Calculated properties

r2SCAN predicts that Ce3Au6Sn5 [Pmmn] has a total magnetic moment per atom of 0.08 μ_B/atom.